Compound & System & Theory & Distance between the calcium solute and its closest copper neighbor [Å] & Bader charge of the calcium solute [e] & Calcium solute atomic volume from Voronoi analysis [Å3] \\
\hline
Ca segregated at the Σ5 (310)[001] symmetric tilt grain boundary in fcc Cu & most favorable segregation site, 1 solute per 0.81 nm² & DFT (r2SCAN) & 2.76 & 1.32 & 16.0 \\